{"formula": "interstitial H in amorphous In-Sn-Zn oxide (In:Sn:Zn = 1:1:1)", "case": "150-atom sample no. 3", "xc": "HSE06 + transition-state theory with r2SCAN prefactors", "remark": "a learned potential made the glass; the activation energy is too high, to judge by measurements on In-Ga-Zn oxides", "activation energy of the defect's diffusivity (charge +1, 100 to 400 °C) [eV]": 1.00, "log10 of the diffusivity's Arrhenius prefactor in cm²/s (charge +1, 100 to 400 °C)": -3.1}
{"formula": "amorphous indium tin zinc oxide (In:Sn:Zn = 4:1:1 in atomic ratio) with interstitial hydrogen", "case": "independent structural model 2 with 150 atoms", "xc": "r2SCAN + transition-state theory", "remark": "a learned potential made the glass; the activation energy is too high, to judge by measurements on In-Ga-Zn oxides", "activation energy of the defect's diffusivity (charge +1, 100 to 400 °C) [eV]": 1.00, "log10 of the diffusivity's Arrhenius prefactor in cm²/s (charge +1, 100 to 400 °C)": -2.1}
{"formula": "H_i in a-InGaSnZnO (In:Ga:Sn:Zn = 2:1:1:2)", "case": "independent structural model 2 with 145 atoms", "xc": "HISS + transition-state theory with r2SCAN prefactors", "remark": "a learned potential made the glass; the activation energy is too high, to judge by measurements on In-Ga-Zn oxides", "activation energy of the defect's diffusivity (charge +1, 100 to 400 °C) [eV]": 1.31, "log10 of the diffusivity's Arrhenius prefactor in cm²/s (charge +1, 100 to 400 °C)": -1.3}
{"formula": "interstitial H in amorphous Ga-Zn oxide (Ga:Zn = 1:1)", "case": "162-atom sample no. 4", "xc": "HISS + transition-state theory with r2SCAN prefactors", "remark": "a learned potential made the glass; the activation energy is too high, to judge by measurements", "activation energy of the defect's diffusivity (charge +1, 100 to 400 °C) [eV]": 1.33, "log10 of the diffusivity's Arrhenius prefactor in cm²/s (charge +1, 100 to 400 °C)": -1.4}
{"formula": "interstitial H in amorphous In-Ga-Mg oxide (In:Ga:Mg = 1:1:1)", "case": "154-atom sample no. 1", "xc": "HSE06 + transition-state theory with r2SCAN prefactors", "remark": "a learned potential made the glass; the activation energy is too high, to judge by measurements on In-Ga-Zn oxides; corrected for the glass's own relaxation", "activation energy of the defect's diffusivity (charge +1, 100 to 400 °C) [eV]": 1.33, "log10 of the diffusivity's Arrhenius prefactor in cm²/s (charge +1, 100 to 400 °C)": -0.8}
{"formula": "an O vacancy in amorphous In2O3", "case": "180-atom sample no. 2", "xc": "HSE06 + transition-state theory with r2SCAN prefactors", "remark": "a learned potential made the glass; not checked against measurements; corrected for the glass's own relaxation", "activation energy of the defect's diffusivity (charge +2, 100 to 400 °C) [eV]": 1.33, "log10 of the diffusivity's Arrhenius prefactor in cm²/s (charge +2, 100 to 400 °C)": -0.6}
{"formula": "vacant O site in amorphous In–Ga–Zn oxide (In:Ga:Zn = 2:1:2)", "case": "independent structural model 1 with 161 atoms", "xc": "DD-PBE0 + transition-state theory with r2SCAN prefactors", "remark": "a learned potential made the glass; not checked against measurements; corrected for the glass's own relaxation", "activation energy of the defect's diffusivity (charge +2, 100 to 400 °C) [eV]": 1.57, "log10 of the diffusivity's Arrhenius prefactor in cm²/s (charge +2, 100 to 400 °C)": 0.1}
{"formula": "interstitial H in amorphous Sn-Zn oxide (Sn:Zn = 1:2)", "case": "mean over samples", "xc": "DD-PBE0 + transition-state theory with r2SCAN prefactors", "remark": "a learned potential made the glass; the activation energy is too high, to judge by measurements on In-Ga-Zn oxides", "activation energy of the defect's diffusivity (charge +1, 100 to 400 °C) [eV]": 1.13}
{"formula": "interstitial H in non-crystalline In-Hf oxide of metal ratio In:Hf = 5:1", "case": "independent structural model 1 with 155 atoms", "xc": "HISS + transition-state theory with r2SCAN prefactors", "remark": "a learned potential made the glass; the activation energy is too high, to judge by measurements on In-Ga-Zn oxides", "activation energy of the defect's diffusivity (charge +1, 100 to 400 °C) [eV]": 1.40, "log10 of the diffusivity's Arrhenius prefactor in cm²/s (charge +1, 100 to 400 °C)": -1.0}
{"formula": "interstitial H in amorphous In-W oxide (In:W = 14:1)", "case": "156-atom sample no. 2", "xc": "r2SCAN + transition-state theory", "remark": "a learned potential made the glass; the activation energy is too high, to judge by measurements on In-Ga-Zn oxides", "activation energy of the defect's diffusivity (charge +1, 100 to 400 °C) [eV]": 0.97, "log10 of the diffusivity's Arrhenius prefactor in cm²/s (charge +1, 100 to 400 °C)": -1.6}
{"formula": "interstitial H in non-crystalline In-Sn oxide of metal ratio In:Sn = 5:1", "case": "independent structural model 4 with 155 atoms", "xc": "DD-PBE0 + transition-state theory with r2SCAN prefactors", "remark": "a learned potential made the glass; the activation energy is too high, to judge by measurements on In-Ga-Zn oxides", "activation energy of the defect's diffusivity (charge +1, 100 to 400 °C) [eV]": 1.45, "log10 of the diffusivity's Arrhenius prefactor in cm²/s (charge +1, 100 to 400 °C)": -1.4}
{"formula": "amorphous indium gallium zinc oxide (In:Ga:Zn = 1:4:1 in atomic ratio) with interstitial hydrogen", "case": "independent structural model 5 with 174 atoms", "xc": "r2SCAN + transition-state theory", "remark": "a learned potential made the glass; the activation energy is too high, to judge by measurements", "activation energy of the defect's diffusivity (charge +1, 100 to 400 °C) [eV]": 1.36, "log10 of the diffusivity's Arrhenius prefactor in cm²/s (charge +1, 100 to 400 °C)": -1.0}
{"formula": "amorphous indium tungsten zinc oxide (In:W:Zn = 3:1:2 in atomic ratio) with interstitial hydrogen", "case": "independent structural model 4 with 155 atoms", "xc": "HISS + transition-state theory with r2SCAN prefactors", "remark": "a learned potential made the glass; the activation energy is too high, to judge by measurements on In-Ga-Zn oxides", "activation energy of the defect's diffusivity (charge +1, 100 to 400 °C) [eV]": 1.56, "log10 of the diffusivity's Arrhenius prefactor in cm²/s (charge +1, 100 to 400 °C)": -2.1}